Calculated properties

rev-vdW-DF2 gives solid Mg(C2H12B2N)2(thf) (C2H12B2N has SMILES [BH3-][N+]([BH3-])(C)C) (molecular crystal, space group Cc, 2 formula units per primitive cell) a mean Mg-O bond length of 2.039 Å, a mean Mg-B bond length of 2.516 Å, a shortest intermolecular B-H contact of 2.81 Å, a shortest intermolecular H-H contact of 2.23 Å and a shortest intermolecular C-H contact of 2.94 Å.
rev-vdW-DF2 gives solid Mg(thd)2(en) (molecular crystal, space group P-1, 4 formula units per primitive cell, an ordered model of a disordered crystal) a mean Mg-O bond length of 2.049 Å, a mean Mg-N bond length of 2.227 Å, a shortest intermolecular O-H contact of 1.90 Å, a shortest intermolecular C-H contact of 2.65 Å, a shortest intermolecular O-N contact of 2.86 Å and a shortest intermolecular Mg-N contact of 3.65 Å.
rev-vdW-DF2 gives solid Mg(tmeda)(hfac)2 (molecular crystal, space group C2/c, Z = 2 in the primitive cell) a mean Mg-O bond length of 2.064 Å, a mean Mg-N bond length of 2.235 Å, a shortest intermolecular F-H contact of 2.47 Å, a shortest intermolecular F-F contact of 2.76 Å and a shortest intermolecular F-C contact of 3.18 Å.